Compound; Symmetry; Case; Theory; Remark; Energy relative to the P4mm phase [meV atom⁻¹]
cubic PTO; -; initial space group: Pm-3m; GGA-PBEsol; -; 17.95
cubic BTO; No. 221; initial space group: Pm-3m; r²SCAN; doubtful: it includes the strain energy of another functional's geometry; 6.16
SrTiO3 (STO); No. 160; -; GGA-PBEsol; -; -0.06